DFT results

compound, symmetry, theory, mean distance from V to its 10 nearest neighbours [Å]
YNb2V4Sn6, C222, DFT-r2SCAN, 2.833